compound, symmetry, theory, polycrystalline shear modulus in the Voigt-Reuss-Hill approximation [GPa], Young's modulus E in the Hill approximation [GPa], elastic constant C11 [GPa], elastic constant C12 [GPa], elastic constant C13 [GPa], elastic constant C33 [GPa]
Al₂MoTi₃, P3̄m1, PET-OMAD-S (machine-learned potential), 49.73, 132.8, 215.9, 116.2, 75.57, 244.4
PdSrPO₆, P312, DFT-PBEsol, 54.32, 141.6, 254.6, 117.9, 65.53, 141.1